When AlBN2 [R3m] (+1% biaxial strain in the (0001) plane, other dimensions held) is calculated with DFT-PBE, the calculated direct band gap is 3.988 eV. When SrPbAsI [R3m] is calculated with rev-vdW-DF2, the calculated energy gap is 1.40 eV.